First-principles data

1. Pb2ZnMg3S4Se2 [P1]: PET-OMAD-S (machine-learned potential) softest optical mode frequency at q = 0 (negative if unstable) 42.27 cm-1
2. CaP2O4 [I4/mmm]: PBEsol softest optical mode frequency at q = 0 (negative if unstable) -494.1 cm-1
3. BiAlCa2O6 [I4/m]: SevenNet-0 (machine-learned potential) softest optical mode frequency at q = 0 (negative if unstable) -152.3 cm-1
4. BiTiZr2 [Cmcm]: PET-MAD-S 1.6 (machine-learned potential) (remark: doubtful: it relaxed to a cell whose proportions differ from the given one's by over 8%) softest optical mode frequency at q = 0 (negative if unstable) 43.52 cm-1
5. Mo4Nb [C2/m]: MACE-MPA-0 (machine-learned potential) softest optical mode frequency at q = 0 (negative if unstable) 155.8 cm-1
6. Al4Ni2Mn [R-3m]: PET-OMat-S (machine-learned potential) softest optical mode frequency at q = 0 (negative if unstable) 134.6 cm-1
7. ZrAg3 [P4/nmm]: PET-MAD-S 1.6 (machine-learned potential) softest optical mode frequency at q = 0 (negative if unstable) 46.60 cm-1
8. Ga2ZnCu9 [P4/mmm]: PET-OMat-S (machine-learned potential) softest optical mode frequency at q = 0 (negative if unstable) 79.98 cm-1
9. Pd6AlHf [P4/mmm]: PET-OMat-S (machine-learned potential) softest optical mode frequency at q = 0 (negative if unstable) 56.19 cm-1
10. VAg2CuS3Se [Cm]: PET-OMAD-S (machine-learned potential) softest optical mode frequency at q = 0 (negative if unstable) 49.44 cm-1
11. B4NP2As [Pm]: r²SCAN softest optical mode frequency at q = 0 (negative if unstable) 155.0 cm-1
12. Zr4HfCrN6 [C2/m]: MACE-MPA-0 (machine-learned potential) softest optical mode frequency at q = 0 (negative if unstable) 102.4 cm-1
13. WPbF6 [R-3]: PET-OMat-S (machine-learned potential) (remark: doubtful: it relaxed to a cell whose proportions differ from the given one's by over 8%) softest optical mode frequency at q = 0 (negative if unstable) -198.5 cm-1
14. Ag4Hg [Immm]: PBEsol softest optical mode frequency at q = 0 (negative if unstable) 48.01 cm-1
15. Bi2Zn2Ba [P-3m1]: PET-OMAD-S (machine-learned potential) softest optical mode frequency at q = 0 (negative if unstable) 26.45 cm-1
16. TlSbF6 [R-3]: r²SCAN softest optical mode frequency at q = 0 (negative if unstable) 47.65 cm-1
17. Sn2Co2Ni [Pmma]: MACE-MPA-0 (machine-learned potential) softest optical mode frequency at q = 0 (negative if unstable) 71.02 cm-1
18. InLuCl6 [C2/c]: MACE-MPA-0+D3(BJ) (machine-learned potential) softest optical mode frequency at q = 0 (negative if unstable) 34.71 cm-1
19. BaAuLiGe2 [I-4m2]: SevenNet-0 (machine-learned potential) softest optical mode frequency at q = 0 (negative if unstable) 26.19 cm-1
20. TaRu5CoAl5 [I-4m2]: PET-OMat-S (machine-learned potential) softest optical mode frequency at q = 0 (negative if unstable) 113.0 cm-1
21. PtCo2Ge4 [R-3m]: MACE-MPA-0 (machine-learned potential) softest optical mode frequency at q = 0 (negative if unstable) 77.93 cm-1
22. C6H5N3OS [P21], at 2 GPa: rVV10 softest optical mode frequency at q = 0 (negative if unstable) 44.67 cm-1
23. Hg3MgSe3Te [P3m1]: PBEsol softest optical mode frequency at q = 0 (negative if unstable) 18.80 cm-1
24. Ta3Hf2Cr3C8 [P2/m]: PBEsol softest optical mode frequency at q = 0 (negative if unstable) 61.10 cm-1